Calculated properties

According to r2SCAN+rVV10, a shorted Hf0.5Zr0.5O2-based FeCAP (Pca21 phase, (001) orientation) with CoSi2(001) electrodes terminated by silicon (8 cation planes thick, ordered alloy, fluorite-type CoSi2 strained to fit the film, abrupt single-domain model, polarization counted from cubic fluorite, with 1/2 N added for each outermost cation at its top interface, polarized toward the top interface, planes counted from the interface that the polarization points away from) (remark: not checked against measurements; the electrode is strained by up to 5.1%) has a layer-averaged cation Bader charge (cation layer 1) of 2.58 e, a layer-averaged cation Bader charge (cation layer 2) of 2.67 e, a layer-averaged cation Bader charge (cation layer 3) of 2.67 e, a layer-averaged cation Bader charge (cation layer 4) of 2.67 e, a layer-averaged cation Bader charge (cation layer 5) of 2.67 e and a layer-averaged cation Bader charge (cation layer 6) of 2.67 e.
At the r2SCAN+rVV10 level, a shorted capacitor of polar (Pca21) ZrO2 (111) between Ag(111) electrodes (6 cation planes thick, fcc Ag strained to fit the film, abrupt single-domain model, polarization counted from cubic fluorite, planes counted from the interface that the polarization points away from) (remark: not checked against measurements; the electrode is strained by up to 6.2%) shows a layer-averaged cation Bader charge (cation layer 1) of 2.64 e, a layer-averaged cation Bader charge (cation layer 2) of 2.69 e, a layer-averaged cation Bader charge (cation layer 3) of 2.68 e, a layer-averaged cation Bader charge (cation layer 4) of 2.68 e, a layer-averaged cation Bader charge (cation layer 5) of 2.68 e and a layer-averaged cation Bader charge (cation layer 6) of 2.60 e.
According to r2SCAN+rVV10, a TiN(001)/P4mm-KNbO3(001)/TiN(001) capacitor under short-circuit boundary conditions (16 cation planes thick, ending in NbO2 below and KO above, rock-salt TiN strained to fit the film, started as one domain, polarized away from the top interface, planes counted from the interface that the polarization points away from) (remark: not checked against measurements; the electrode is strained by up to 6.0%) has a layer-averaged cation Bader charge (cation layer 1) of 0.80 e, a layer-averaged cation Bader charge (cation layer 2) of 2.76 e, a layer-averaged cation Bader charge (cation layer 3) of 0.83 e, a layer-averaged cation Bader charge (cation layer 4) of 2.82 e, a layer-averaged cation Bader charge (cation layer 5) of 0.83 e and a layer-averaged cation Bader charge (cation layer 6) of 2.83 e.
At the r2SCAN+rVV10 level, a shorted capacitor of wurtzite Al0.67Sc0.33N (0001) between Mo(110) electrodes (8 cation planes thick, ordered alloy with zigzag chains of the rarer cation, bcc Mo strained to fit the film, single domain, with 1/3 O added for each outermost cation at its top interface, polarized toward the top interface, planes counted from the interface that the polarization points away from) (remark: not checked against measurements; an interface reacted) shows a layer-averaged cation Bader charge (cation layer 1) of 2.18 e, a layer-averaged cation Bader charge (cation layer 2) of 2.23 e, a layer-averaged cation Bader charge (cation layer 3) of 2.23 e, a layer-averaged cation Bader charge (cation layer 4) of 2.22 e, a layer-averaged cation Bader charge (cation layer 5) of 2.22 e and a layer-averaged cation Bader charge (cation layer 6) of 2.22 e.
According to r2SCAN+rVV10, a shorted capacitor of polar (Pca21) HfO2 (111) between Ru(0001) electrodes (6 cation planes thick, hcp Ru strained to fit the film, abrupt single-domain model, polarization counted from cubic fluorite, polarized from bottom to top, with one O vacancy just above cation plane 4 from the bottom (by its place in the cubic fluorite), on a site that is fourfold in the bulk, one per 45 Å², neutral cell, planes counted from the interface that the polarization points away from) (remark: not checked against measurements) has a layer-averaged cation Bader charge (cation layer 1) of 2.57 e, a layer-averaged cation Bader charge (cation layer 2) of 2.66 e, a layer-averaged cation Bader charge (cation layer 3) of 2.66 e, a layer-averaged cation Bader charge (cation layer 4) of 2.43 e, a layer-averaged cation Bader charge (cation layer 5) of 2.60 e and a layer-averaged cation Bader charge (cation layer 6) of 2.51 e.
At the r2SCAN+rVV10 level, an MFM capacitor at V = 0 (film: Pca21 Hf0.5Zr0.5O2 (001), both electrodes: TiN (111) with Ti termination) (8 cation planes thick, ordered alloy, rock-salt TiN strained to fit the film, abrupt single-domain model, polarization counted from cubic fluorite, with 1/2 O removed and 1/2 F added for each outermost cation at its top interface, polarized toward the top interface, planes counted from the interface that the polarization points away from) (remark: not checked against measurements) shows a layer-averaged cation Bader charge (cation layer 1) of 2.20 e, a layer-averaged cation Bader charge (cation layer 2) of 2.67 e, a layer-averaged cation Bader charge (cation layer 3) of 2.67 e, a layer-averaged cation Bader charge (cation layer 4) of 2.67 e, a layer-averaged cation Bader charge (cation layer 5) of 2.67 e and a layer-averaged cation Bader charge (cation layer 6) of 2.67 e.
At the r2SCAN+rVV10 level, a shorted capacitor of polar (Pca21) HfO2 (001) between W(110) electrodes (8 cation planes thick, bcc W strained to fit the film, abrupt single-domain model, polarization counted from cubic fluorite, with 1/2 O added and 1/2 H added for each outermost cation at its top interface, polarized toward the top interface, planes counted from the interface that the polarization points away from) (remark: not checked against measurements) shows a layer-averaged cation Bader charge (cation layer 1) of 2.44 e, a layer-averaged cation Bader charge (cation layer 2) of 2.65 e, a layer-averaged cation Bader charge (cation layer 3) of 2.65 e, a layer-averaged cation Bader charge (cation layer 4) of 2.66 e, a layer-averaged cation Bader charge (cation layer 5) of 2.66 e and a layer-averaged cation Bader charge (cation layer 6) of 2.66 e.
At the r2SCAN+rVV10 level, an MFM capacitor at V = 0 (film: Pca21 ZrO2 (001), both electrodes: IrO2 (100) with O termination) (8 cation planes thick, rutile IrO2 strained to fit the film, single domain, polarization counted from cubic fluorite, polarized from bottom to top, with one O moved from the film's outermost layer into the electrode at the top interface, one per 80 Å², neutral cell, planes counted from the interface that the polarization points away from) (remark: not checked against measurements; an electrode reconstructed; the film didn't stay uniform, so its phase and any polarization are only the starting ones) shows a layer-averaged cation Bader charge (cation layer 1) of 2.65 e, a layer-averaged cation Bader charge (cation layer 2) of 2.68 e, a layer-averaged cation Bader charge (cation layer 3) of 2.68 e, a layer-averaged cation Bader charge (cation layer 4) of 2.68 e, a layer-averaged cation Bader charge (cation layer 5) of 2.68 e and a layer-averaged cation Bader charge (cation layer 6) of 2.68 e.
At the r2SCAN+rVV10 level, a shorted capacitor of polar (Pca21) Hf0.5Zr0.5O2 (001) on Ti-ended TiN(111) and under RuAl(110) (8 cation planes thick, ordered alloy, rock-salt TiN and CsCl-type RuAl strained to fit the film, abrupt single-domain model, polarization counted from cubic fluorite, polarized toward the top interface, planes counted from the interface that the polarization points away from) (remark: not checked against measurements) shows a layer-averaged cation Bader charge (cation layer 1) of 2.23 e, a layer-averaged cation Bader charge (cation layer 2) of 2.66 e, a layer-averaged cation Bader charge (cation layer 3) of 2.67 e, a layer-averaged cation Bader charge (cation layer 4) of 2.67 e, a layer-averaged cation Bader charge (cation layer 5) of 2.67 e and a layer-averaged cation Bader charge (cation layer 6) of 2.67 e.